Calculated properties

Formula; Symmetry; Case; experiment; Theory; Remark; Result
TaPt3; Pm-3m; -; -; mBEEF; -; "density of states within about 0.2 eV of the Fermi level 1.139 states/eV per atom; mean Fermi velocity 2.763 10⁵ m/s"
La2GaAl2Sb; P-6m2; -; -; DFT-PBEsol; -; volume 24.6 Å³/atom
NbMo3Co3; P-6m2; -0.75% uniaxial strain along [11-20]; -; PET-OMat-S (machine-learned potential); -; volume 13.6 Å³/atom
ordered Ca2Mg0.5Cd0.5PAs; Cm; -0.5% biaxial strain in the (001) plane; -; PET-MAD-S 1.6 (machine-learned potential); -; volume 24.4 Å³/atom
TiTe2; P63/mmc; -; TiTe2 (P-3m1): formation enthalpy = -50.9 kcal/mol; vdW-DF3-opt1; -; formation energy -0.60 eV/atom
RhPtAl2; Fm-3m; -; -; MACE-MPA-0 (machine-learned potential); without LO-TO splitting; highest zone-center phonon frequency 276 cm-1
Mg2Pb3Se3S2; Imm2; +1.5% uniaxial strain along [100], other dimensions held; -; hybrid DFT (HSE06); -; calculated band gap 1.25 eV
MoMnFeZn; F-43m; -; -; TM; -; formation energy 0.10 eV/atom
CuAg3Zn2Si2S8; P1; +2% uniaxial strain along [010], other dimensions held; -; MACE-MPA-0+D3(BJ) (machine-learned potential); -; "energy relative to the unstrained cell 2.337 meV/atom; uniaxial stress, positive in tension 1.872 GPa"
La3Al15Ti5O37; Cc; -; -; SCAN+rVV10; -; calculated band gap 1.88 eV
Sc5NbRu8In2; P2/m; -; -; hybrid DFT (HSE06); -; volume 16.1 Å³/atom
SrCa4MgSe6; C2/m; -; -; DSH; -; "calculated smallest direct gap 4.053 eV; median energy of the optical transitions 7.421 eV"